Calculations on YSc₂Pb₄ in Immm with WC yield a near-Fermi-level density of states (DOS, window half-width ≈ 0.2 eV) of 0.578 states/eV per atom.